1. bare TiN(100) slab, reaction Mo(CO)6 → Mo(CO)5* + CO* at a full inhibitor layer of benzotriazole (bound by benzotriazole → C6H4N3* + ½ H2; 5.0 per nm²), 1.78 nm² cell, gas at 10 Pa: transition-state theory on optB88-vdW//r²SCAN+rVV10 (remark: not checked against measurements; from a constrained structure, not a true saddle; the final products' energy is unknown; with estimated vibrations) log10(net TOF / s⁻¹) at 150 °C, without competing reactions -88.7, log10(net TOF / s⁻¹) at 250 °C, without competing reactions -72.1, log10(net TOF / s⁻¹) at 350 °C, without competing reactions -60.8
2. OH-terminated amorphous HfO2 (6.7 OH nm⁻²), reaction [C5H7O2]* + HfCpCl3 → Cl* + [C5H7O2]Hf(C5H5)Cl2* (HfCpCl3 = trichloro(cyclopentadienyl)hafnium) at a full inhibitor layer of acetylacetone (enol) (bound by Hacac + OH* → C5H7O2* + H2O; 3.3 per nm²), 1.19 nm² cell, gas at 10 Pa: transition-state theory on rev-vdW-DF2//r²SCAN+rVV10 (remark: not checked against measurements; from a constrained structure, not a true saddle; in the adsorbed product the ligand only bridges to the surface; one patch of a glass that a learned potential made; the true top may be higher; with estimated vibrations) log10 of the reverse rate constant in s⁻¹ at 250 °C 2.5
3. low-cristobalite SiO2(101) carrying 4.9 single (non-geminal) silanols per nm², reaction O-H* + HfCl4 → O-HfCl3* + HCl at a full inhibitor layer of (dimethylamino)trimethylsilane (bound by SiMe3(NMe2) + H* → SiC3H9* + C2H7N; 2.5 per nm²), less one molecule per cell,, 1.63 nm² cell, gas at 10 Pa: transition-state theory on rev-vdW-DF2//r²SCAN+rVV10 (remark: not checked against measurements; from a constrained structure, not a true saddle; with estimated vibrations) Arrhenius Ea of the reaction from the adsorbed state at 250 °C 0.60 eV, log k (base 10, k in s⁻¹) for the surface reaction from the adsorbed state at 250 °C 7.4, decadic logarithm of the reaction probability per incident molecule at 250 °C -2.0
4. clean W(110), reaction [C4H9S]* + HfCpCl3 → Cl* + [C4H9S]Hf(C5H5)Cl2 (HfCpCl3 = trichloro(cyclopentadienyl)hafnium) at a full inhibitor layer of butanethiol (bound by BuSH → C4H9S* + ½ H2; 6.1 per nm²), 1.48 nm² cell: optB88-vdW//r²SCAN+rVV10 (remark: not checked against measurements; an inhibitor lifts off the surface, over an unknown barrier; includes a rearrangement of the surface; the top may be a constrained point on the way into the layer) TS energy relative to separated reactants 2.17 eV